compound	space group	case	functional	result
Sb2Te3	-	sheet	PBEsol	mean nearest-neighbour distance 2.903 Å; geometric thickness (center to center of the outermost atoms) 6.468 Å; lattice parameter along the a axis 4.220 Å; cell parameter along the b axis 10.45 Å; average distance between Te and its 3 nearest neighbours 2.991 Å
InGaNAs	P3m1	-	PET-OMat-S (machine-learned potential)	bulk elastic modulus 66 GPa
PbCdTe2	R-3m, no. 166	(11-20) surface, 8.8 Å thick	PW91	computed electronic band gap 0.5 eV
Sc3In2AlN6	P4mm	neutral Sc vacancy (site 2 of 3), 48-atom cell, from the pure elements	MACE-MPA-0+D3(BJ) (machine-learned potential)	ΔEf 6.8 eV